monoclinic HfO2 in P21/c, In on Hf's site next to Ti on Hf's site, charge 0, spin 1/2, about C1 symmetry, nucleus: O with 3 Hf at 2.04 to 2.15 Å, 2.67 Å from the atom with the most spin by PBEsol on HSE06 geometries (remark: a lower, rearranged state exists) -> a_iso(¹⁷O) -7.50 MHz, electron–nuclear dipolar coupling constant T for ¹⁷O (A∥ = A_iso + 2T) -12.6 MHz, CQ(¹⁷O) 1.06 MHz, Voronoi spin population of the atom 0.080 electrons
theta-Al2O3, Hf(Al)-V(Al) pair, charge -1, spin 1/2, on the Al site with 4 O at a mean 1.77 Å and the Al site with 6 O at a mean 1.93 Å, about Cs symmetry, nucleus: O with 2 Al at 1.89 to 1.90 Å, with the most spin by r2SCAN on HSE06 geometries (remark: in a test radical the isotropic part was over 25% off the all-electron value) -> a_iso(¹⁷O) -102 MHz, electron–nuclear dipolar coupling constant T for ¹⁷O (A∥ = A_iso + 2T) -129 MHz